First-principles data

| formula | space group | system | functional | remark | result |
|---|---|---|---|---|---|
| OH-terminated anatase TiO2(001) (4.7 terminal OH nm⁻²) | - | surface O atom (bonded to Ti; accepting an H bond from O; 0.4 Å below the adsorbate-free surface's top heavy atom) beside reacted Ti(NMe2)4 (turned into C8H25N4Ti (with H from the slab, on O)), coverage 0.78 per nm² | HSE06 ΔSCF on r2SCAN+rVV10 geometries | its lab check passed, but had no case like this; the real surface's full reconstruction is left out; other products may be lower | O 1s core ionization energy (relative to the vacuum level of the surface with no adsorbate, calibrated using one experimental peak) 535.05 eV; oxygen 1s core-electron binding energy shift (ΔCEBE) from the same level in the substrate -0.70 eV |
| amorphous oxide of In and Zn in the atomic ratio 1:3 | - | O atom (bonded to 2 In and 2 Zn; 3.18 Å from the defect) at interstitial H (charge +1; as a hydroxyl; nearest metals Zn at 2.4 Å, Zn at 2.4 Å, Zn at 2.6 Å, In at 2.6 Å and In at 2.9 Å) | DFT-r2SCAN | such values missed their lab check; a learned potential made the glass | nuclear quadrupole coupling constant C_Q of ¹⁷O 2.33 MHz; asymmetry ηQ of the quadrupole coupling tensor 0.82 |
| cubic Y2O3 | - | Sb_Y defect, on the Y site with 6 O neighbours at a mean 2.28 Å, net spin 1 μB at charge +1 and 0 μB at charge 0 | HISS | one charge is never the lowest (negative U); the host also self-traps holes; such values missed their lab check | 0 K emission peak width (FWHM) for capture of a VBM hole by the 0 charge state 0.56 eV |
| a (110) superlattice of rock-salt MgO and ZnO | - | 3 and 1 cation planes in turn, stress-free, space group Pmmm, pseudocubic axes a ≤ b | DFT-PBEsol | not checked against measurements | cell parameter a 4.226 Å; lattice parameter b 4.226 Å; unit cell parameter c 4.223 Å; cell volume per formula unit 18.86 Å³; largest absolute difference between a cell angle and 90° 0.1 degrees |
| a 4-atom Fe cluster on bare Si(100), with buckled dimers (p(2×2)) | - | lowest form found, unreacted with the surface | HSE06+D3(BJ)//r2SCAN+rVV10 | the same calculation in r2SCAN+rVV10 missed its lab check; may include a change of the surface itself; an atom lies within the surface; the lowest form lies wholly beneath the top layer; another search's cluster is lower in this method; rests on an intact structure that is metastable against reacting with the surface | mean adsorption energy per atom relative to free atoms (positive = exothermic) 2.77 eV |
| bare Cu(111) | - | surface Cu atom (bonded to 9 Cu, and to 2 C of the adsorbate; 0.1 Å above the adsorbate-free surface's top heavy atom; one of 2 alike) beside intact adsorbed 3-hexyne, coverage 0.67 per nm² | RPBE ΔSCF on r2SCAN+rVV10 geometries | its lab check passed, but had no case like this | Cu 2p3/2 BE (vs. EF, one-point calibration to experiment) 932.83 eV; copper 2p3/2 core-electron binding energy shift (ΔCEBE) from the same level in the substrate 0.02 eV |
| wurtzite AlN | P63mc | As on Al's site, charge -1, 1 unpaired electron, no free-carrier scattering, averaged over directions | r2SCAN + T-matrix and Boltzmann transport | this method missed its lab check on dopants that give free carriers; the defect's scattering is probably a little low; leaves out scattering by the defect's spin or reorientation; rough, as it's largely extrapolated to long waves | phonon thermal conductivity at 300 K and a defect density of 1 × 10²¹ cm⁻³ 32.8 W/(m·K) |
| Be diffusion along the coincidence interface between Rh (111) and the O-terminated (0001) face of α-quartz SiO2 | - | matched at 13:4 surface cells, rotated by 13.9°, SiO2 strained by -1.5% and -1.5% | RPBE | the same calculation in r2SCAN missed its lab check; an idealized interface | total activation energy for diffusion along [-101] 1.27 eV; total activation energy for diffusion along [1-21] 1.27 eV; activation energy difference relative to bulk diffusion, along the easiest direction -1.51 eV; lowest grain-boundary diffusion activation energy relative to bulk, including the segregation energy -4.49 eV |
| amorphous oxide of In and Zn in the atomic ratio 1:2 | - | O atom (of a hydroxyl; neighbours Zn at 2.04 Å (which has 4 O), In at 2.17 Å (6 O), In at 2.24 Å (5 O); H at 0.979 Å; 0.98 Å from the defect) at interstitial H (charge +1; as a hydroxyl; nearest metals Zn at 2.5 Å, In at 2.5 Å, In at 2.7 Å, In at 2.7 Å and In at 2.8 Å) | LAK with a full core hole on r2SCAN geometries | such values missed their lab check; a learned potential made the glass | O K-edge XAS onset shift vs. the same atom in the defect-free structure 2.20 eV; E_centroid(with defect) − E_centroid(without defect) for the same atom's O K-edge absorption 1.09 eV |
| amorphous multicomponent oxide with In, Ga and Zn cations in a mole ratio of 10:1:1 | - | O atom (bonded to 3 In and 1 Zn; 2.82 Å from the defect) at an O vacancy (charge 0; the missing O was bonded to 3 In and 1 Ga; nearest metals Ga at 1.5 Å, In at 2.2 Å, In at 2.2 Å, In at 2.8 Å and In at 3.6 Å) | DFT-r2SCAN | such values missed their lab check; a learned potential made the glass; the structure isn't a minimum in HSE06; includes a lasting rearrangement of the glass | nuclear quadrupole coupling constant C_Q of ¹⁷O -1.20 MHz; asymmetry ηQ of the quadrupole coupling tensor 0.69 |
| rutile SnO2 | P42/mnm | Zn on Sn's site next to interstitial H, charge -1, C1 symmetry | DFT-r2SCAN | - | H-O bond distance at the defect site 0.983 Å; d(H···O) from the defect H to the closest acceptor it faces 1.938 Å; total magnetic moment (spin contribution) 0 Bohr magnetons |
| HCHO* → HCO* + H* on Ru(0001) already carrying 2.0 × 10¹⁴ CH2CHCHCH2/cm² | - | 1.02 nm² cell | harmonic transition-state theory on r2SCAN+rVV10//rev-vdW-DF2 | the same calculation in rev-vdW-DF2 missed its lab check on clean surfaces' barriers; any barrier to entering the layer is left out | log10 of the reactive uptake coefficient at 300 °C, excluding site blocking by the layer 0.0 |